| formula | symmetry | theory | result |
|---|---|---|---|
| SBr4 | #40 | r2SCAN+rVV10 | mean Bader charge (S) 0.21 e; mean Bader charge (Br) -0.05 e |
| Pu2H2Br3Cl | #156 | r2SCAN+rVV10 | mean Bader charge (Pu) 1.85 e; mean Bader charge (H) -0.57 e; mean Bader charge (Br) -0.63 e; mean Bader charge (Cl) -0.69 e |
| Nb-V-W-Mo compound NbVWMo | #216 | DFT-r2SCAN | mean Bader charge (Nb) 0.52 e; mean Bader charge (V) 0.61 e; mean Bader charge (W) -0.74 e; mean Bader charge (Mo) -0.39 e |
| Al4Cr2O9 | P-3c1 | r2SCAN+U | mean Bader charge (Al) 2.59 e; mean Bader charge (Cr) 1.86 e; mean Bader charge (O) -1.56 e |
| vanadium tungsten chromium boride VW3Cr2B4 | #38 | DFT-r2SCAN | mean Bader charge (V) 1.17 e; mean Bader charge (W) 0.73 e; mean Bader charge (Cr) 0.52 e; mean Bader charge (B) -1.10 e |
| Mn-Ni-Pt compound MnNi2Pt | #119 | DFT-r2SCAN | mean Bader charge (Mn) 0.89 e; mean Bader charge (Ni) 0.04 e; mean Bader charge (Pt) -0.96 e |
| barium manganese neptunium oxide BaMnNpO5 | #15 | r2SCAN+U | mean Bader charge (Ba) 1.63 e; mean Bader charge (Mn) 1.53 e; mean Bader charge (Np) 2.82 e; mean Bader charge (O) -1.20 e |
| barium vanadium molybdenum oxide BaVMo2O8 | #164 | r2SCAN+U | mean Bader charge (Ba) 1.68 e; mean Bader charge (V) 1.77 e; mean Bader charge (Mo) 2.71 e; mean Bader charge (O) -1.11 e |
| Ba-Mg-Zn-Sn compound BaMg2Zn2Sn2 | #166 | DFT-r2SCAN | mean Bader charge (Ba) 1.22 e; mean Bader charge (Mg) 1.52 e; mean Bader charge (Zn) -0.64 e; mean Bader charge (Sn) -1.49 e |
| Sr-Au-Sn compound SrAuSn2 | #11 | DFT-r2SCAN | mean Bader charge (Sr) 1.43 e; mean Bader charge (Au) -1.15 e; mean Bader charge (Sn) -0.14 e |
| rubidium indium vanadium bromide RbInVBr6 | #163 | r2SCAN+U+rVV10 | mean Bader charge (Rb) 0.87 e; mean Bader charge (In) 1.53 e; mean Bader charge (V) 1.37 e; mean Bader charge (Br) -0.63 e |
| Sc-Pt-Zn compound ScPtZn | #63 | DFT-r2SCAN | mean Bader charge (Sc) 1.66 e; mean Bader charge (Pt) -1.78 e; mean Bader charge (Zn) 0.12 e |
| CaSnGeO5 | #15 | DFT-r2SCAN | mean Bader charge (Ca) 1.65 e; mean Bader charge (Sn) 2.63 e; mean Bader charge (Ge) 2.45 e; mean Bader charge (O) -1.35 e |
| Gd-Bi compound Gd5Bi3 | #193 | r2SCAN+rVV10 | mean Bader charge (Gd) 1.08 e; mean Bader charge (Bi) -1.80 e |
| AgAl(SO4)2 | #12 | DFT-r2SCAN | mean Bader charge (Ag) 0.81 e; mean Bader charge (Al) 2.63 e; mean Bader charge (S) 4.13 e; mean Bader charge (O) -1.46 e |
| Ba-Pd-Au compound Ba8PdAu2 | #12 | DFT-r2SCAN | mean Bader charge (Ba) 0.74 e; mean Bader charge (Pd) -2.05 e; mean Bader charge (Au) -1.94 e |
| platinum chromium telluride PtCrTe4 | #10 | r2SCAN+rVV10 | mean Bader charge (Pt) -0.43 e; mean Bader charge (Cr) 0.94 e; mean Bader charge (Te) -0.13 e |
| BePH3 | C2 | r2SCAN+rVV10 | mean Bader charge (Be) 1.62 e; mean Bader charge (P) 0.21 e; mean Bader charge (H) -0.61 e |
| potassium thallium chromium chloride K2Tl2CrCl6 | #12 | r2SCAN+U+rVV10 | mean Bader charge (K) 0.85 e; mean Bader charge (Tl) 0.73 e; mean Bader charge (Cr) 1.38 e; mean Bader charge (Cl) -0.76 e |
| scandium tin silicide Sc5Sn2Si2 | #64 | DFT-r2SCAN | mean Bader charge (Sc) 1.47 e; mean Bader charge (Sn) -1.71 e; mean Bader charge (Si) -1.97 e |
| LiCeBi2 | P4/nmm | r2SCAN+rVV10 | mean Bader charge (Li) 0.85 e; mean Bader charge (Ce) 1.45 e; mean Bader charge (Bi) -1.15 e |
| C8H12N12 | #14 | r2SCAN+rVV10 | mean Bader charge (C) 0.53 e; mean Bader charge (H) 0.07 e; mean Bader charge (N) -0.43 e |
| lithium zirconium selenide LiZr3Se6 | #164 | r2SCAN+rVV10 | mean Bader charge (Li) 0.89 e; mean Bader charge (Zr) 1.95 e; mean Bader charge (Se) -1.12 e |
| Ca5In2N4 | Cmce | DFT-r2SCAN | mean Bader charge (Ca) 1.39 e; mean Bader charge (In) 0.33 e; mean Bader charge (N) -1.87 e |